Calculated properties

Calculations on the dissociation of adsorbed MoOF₂ into adsorbed MoOF and F on Mo(111) with RPBE//rev-vdW-DF2 (remark: this method puts whole depositions too far uphill) yield a ΔE_rxn (species adsorbed separately) of -0.03 eV. With r2SCAN-D4//PBE0-D3(BJ), we obtain for the gas-phase reaction ZrCl3(NMe2) → ZrHCl3 + MeN=CH2 (remark: not checked against measurements; the saddle lies below the separated products) a HTS − H_reactants at 298 K, single step of 184.5 kJ mol⁻¹. With r2SCAN meta-GGA, we obtain for a free-standing 2.45 nm thick (111) film of CoSi2 (space group Fm-3m) (24 atomic layers, both faces Si-terminated and cut 0.77 Å above the next Co layer, 300 K, current along [1-21]) (remark: not checked against measurements) a ballistic electrical conductance per unit width with a rigid -0.2 eV shift of the Fermi level of 25.9 G₀/nm, a ballistic electrical conductance per unit width with a rigid -0.1 eV shift of the Fermi level of 24.3 G₀/nm, a ballistic electrical conductance per unit width with a rigid +0.1 eV shift of the Fermi level of 23.3 G₀/nm and a ballistic electrical conductance per unit width with a rigid +0.2 eV shift of the Fermi level of 21.2 G₀/nm. With LAK ΔSCF on r2SCAN geometries, we obtain for a Ga atom (with a share of the trapped electrons; neighbours O at 1.96, 1.97 and 1.97 Å; nearest metal Zn at 2.66 Å; 1.22 Å from the defect) at an O vacancy (charge 0; the missing O was bonded to 2 Ga and 2 Zn; nearest metals Ga at 1.2 Å, Zn at 1.8 Å, Zn at 1.9 Å, Ga at 2.6 Å and Ga at 2.9 Å) in low-density amorphous InGaZnO₄ (5.53 g/cm³) (remark: not checked against measurements; a learned potential made the glass) a gallium 2p core-level binding energy minus its mean value in the film without defects of 0.31 eV. With RPBE//rev-vdW-DF2, we obtain for Sc(Me-amd)Cp adsorbed on Al/Sc-terminated Al3Sc(111) (Me-amd: N,N'-dimethylacetamidinate) (remark: the same calculation in rev-vdW-DF2 missed its lab check) a ΔE_form (ref. Sc(s), CH₄(g), NH₃(g), H₂(g)) of 8.86 eV. Calculations on oxygen vacancy in amorphous In–Zn–O (In:Zn = 2:1) (sample #8, 168 atoms) with HISS (remark: a learned potential made the glass; not checked against measurements) yield a CTL (+2/0) depth from the CBM, most stable site at each charge of -0.33 eV. With HSE06 ΔSCF on r2SCAN+rVV10 geometries, we obtain for a Si atom (in C6H16NSi; bonded to N and 2 C, and to O of the surface) of the adsorbed product of the step O-H* + SiMe3(NEt2) → O-SiMe2(NEt2)* + CH4 on α-cristobalite SiO₂(101) surface with 4.9 single silanol groups per nm² (at a coverage of 0.61/nm²) (remark: its lab check passed, but had no case like this; the product may have lower forms) a Si 2p3/2 binding energy (referenced to the vacuum level of the adsorbate-free surface, calibrated to one measured line) of 106.96 eV and a Si 2p3/2 chemical shift referenced to the substrate's own Si 2p3/2 line of -1.73 eV. Calculations on dissociative electron attachment to gas-phase Fe(O₂CH) giving Fe⁻ + O₂CH with r2SCAN-D4//ωB97X-D3(BJ) (remark: not checked against measurements; a ground state's spin is unsure) yield a thermochemical threshold at 0 K of 3.35 eV. Calculations on splitting of chemisorbed CH₂NH into adsorbed CH₂N and a hydrogen adatom on Si-terminated Mo₃Si(110) with rev-vdW-DF2 yield a breaking N-H bond distance at the TS of 1.40 Å, an imaginary frequency of the transition state (magnitude, rigid slab) of 1282 cm^-1, a net charge on the adsorbate at the saddle point (Bader partitioning) of -1.17 e and a ZPE correction to Ea,fwd of -0.20 eV. Calculations on the band of the rock of SiH2 bonded to Cl and Si (mixed with the motion of the slab's own bonds; one mode per cell) at the reacting site after the step SiH2Cl2(g) → SiH2Cl* + Cl* (at an adatom and the nearest rest atom (bare Si and bare Si)) on clean Si(111)-2×2 with adatoms (slab model with a cell area of 1.5 nm²) with DFT (PBEsol) (remark: not checked against measurements; the product may have lower forms; rough, from few k-points) yield an in-plane IR intensity per cell (x + y) of 0.5 km/mol. Calculations on the gas-phase dissociation BEtCl2⁺ → BEtCl + Cl⁺ with ωB97M-V//ωB97X-D3(BJ) (remark: not checked against measurements) yield a D(0 K) of 7.98 eV. With transition-state theory on optB88-vdW//r2SCAN+rVV10, we obtain for the reaction O-H* + HfCl4 → O-HfCl3* + HCl at a full inhibitor layer of aniline (bound by aniline + OH* → C6H6N* + H2O; 4.2 per nm²), less one molecule per cell, on native copper oxide modeled as Cu₂O(100) with 5.6 bridging OH nm⁻² (lateral cell area 1.43 nm², under 10 Pa of gas) (remark: not checked against measurements; with estimated vibrations) a kB T² d ln k/dT for the reaction from the adsorbed state at 250 °C of 0.72 eV, a log k (base 10, k in s⁻¹) for the surface reaction from the adsorbed state at 250 °C of 6.1, a base-10 logarithm of the reverse rate coefficient in s⁻¹ at 250 °C of 11.0 and a log10 of the reactive sticking coefficient at 250 °C of -0.1. Calculations on atomic Cl adsorbed on GaN(0001), with three F for every four top Ga atoms (surface coverage 0.95 /nm²) with r2SCAN+rVV10 (remark: a self-trapped state could be lower; the gap nearly closes, so it's sensitive to the cell and method; the slab has an unscreened polarization field; a bond of the surface opens) yield an adsorbate net charge from Bader analysis of -0.58 e, a vacuum level shift ΔE_vac due to adsorption of -0.41 eV and an adsorbate spin magnetic moment from Hirshfeld partitioning (absolute value) of 0.00 μB. Calculations on the first intermediate in the aqueous cleavage of the Si-Si bond of SiH-Si across the dimer of a nine-atom cage cut from Si(100) and capped with H (a cluster model of silicon) by HF2⁻ (3 further explicit waters, etchant at 1 mol/L, associative path; at this point: adduct) with B3LYP-D4/C-PCM yield a Si–Si distance to the leaving group of 2.375 Å, a Si-F bond length (entering group) of 1.915 Å and an angle θ between the newly formed bond and the bond to the leaving group (LG) of 85 °. Calculations on O_i defect in amorphous In-Ga-Zn oxide, cation ratio In:Ga:Zn = 1:1:2 (averaged across sites) with HSE06 (relaxed in HSE06) (remark: a learned potential made the glass; not checked against measurements, and a related check on crystals missed) yield a (0/−) acceptor level below the conduction band of 0.65 eV, a (−/2−) double acceptor level below the conduction band of 1.41 eV, a (0/2−) transition level above the valence band of 1.48 eV, a (0/−) acceptor level above the valence band of 1.89 eV and a (−/2−) double acceptor level above the valence band of 1.14 eV. With DFT (PBEsol), we obtain for o-ZrO₂ (Pca2₁, polar) (single-domain (011) epitaxial film at -3% in-plane biaxial strain, 1 ∥ long axis, 3 ∥ polarization defined relative to the fluorite phase) (remark: not checked against measurements) a 33 component of the piezoelectric stress tensor e of -2.06 C/m2, a 31 component of the piezoelectric stress tensor e of -0.70 C/m2, a 32 component of the piezoelectric stress tensor e of -1.61 C/m2, a 15 component of the piezoelectric stress tensor e of 0.01 C/m2 and a 24 component of the piezoelectric stress tensor e of 1.05 C/m2. With ωB97M-V/SMD//B3LYP-D4, we obtain for the transition state in the aqueous cleavage of the Si-H bond of Si(SiH3)3-H (a cluster model of silicon) by two HF (3 further explicit waters, etchant at 1 mol/L, its parts already together, direct path with no adduct; at this point: Si-F forms, Si-H breaks and 5 H transfers) a Si(central)–H(leaving) Wiberg index of 0.42, an IAO charge on the central Si atom of 0.35 e, an IAO charge on the leaving H of -0.29 e and a Wiberg index for the partially formed Si-F bond of 0.36. Calculations on the gas-phase dissociative electron attachment e⁻ + Ni(C2H4)(CO)3 → Ni(CO)3⁻ + C2H4 with PBE0-D3(BJ)//ωB97X-D3(BJ) (remark: not checked against measurements) yield a thermochemical threshold at 0 K of -0.51 eV. Calculations on splitting of chemisorbed AlH(CH₃)₂I into adsorbed Al(CH₃)₂I and a hydrogen adatom on Al-terminated Al₃Ti(110) with harmonic transition-state theory on r2SCAN+rVV10//rev-vdW-DF2 (remark: the same calculation in rev-vdW-DF2 missed its lab check on barriers; an adsorbate has partly split) yield a log10 of the backward rate constant in site⁻¹ s⁻¹ at 300 °C and unit coverages of 13.1. Calculations on the gas-phase reaction HfI4 + SiF(OSiH3)3 → HfFI3 + SiI(OSiH3)3 (second reactant: a molecular model of a fluoride; surface modeled: silica) with ωB97X-D3(BJ) (remark: another of the model's groups binds in the highest saddle, which may lie too low) yield an entropy of activation at 298 K with respect to the free reactants (singlet channel, 1 bar standard state) of -214.0 J/(mol K) and a ZPE contribution to ΔH‡ relative to the separated reactants on the singlet surface of 3.0 kJ mol⁻¹. With B3LYP-D4/C-PCM with no outer waters, we obtain for [Fe(CN)₄(H₂O)₂]⁻ in aqueous solution (octahedral, doublet, ligand bound by 4 C; ligand, in any protonation state: cyanide) a length of the O–H bond to the most positive H atom of 0.972 Å, a zero-point energy correction of 220.8 kJ mol⁻¹ and a CN_Fe of 6. Calculations on the aqueous deprotonation step [WF₆(OH)]⁻ → [WOF₆]²⁻ + H⁺ with ωB97M-V/C-PCM//B3LYP-D4 with no outer waters and a literature proton hydration energy (remark: the same calculation in ωB97M-V/SMD missed its lab check) yield a pKa value at 25 °C of -8.5. With B2GP-PLYP-D3(BJ)//ωB97X-D3(BJ), we obtain for gaseous Me2SO2 (name: dimethyl sulfone) (remark: not checked against measurements; the ion is at best metastable; a dipole-bound anion wouldn't show in this basis) an adiabatic EA with the anion optimized to a complex of weakly interacting fragments of -0.39 eV. With r2SCAN+rVV10, we obtain for VCp2 adsorbed on hydroxylated α-Al2O3(0001), with 15.3 bridging OH per nm² (coverage 0.73 × 10¹⁴ cm⁻², molecular state) a deformation energy of the substrate of 0.02 eV, a deformation energy of the adsorbate of 0.01 eV, an interaction energy of adsorbate and substrate frozen in their adsorbed geometries of -0.81 eV and a change in nonlocal dispersion energy on adsorption of -0.44 eV.